Crystal, Space group, Method, Magnetic moment per atom [μ_B/atom]
LaCu₃, P6₃/mmc, DFT (r2SCAN), 0.00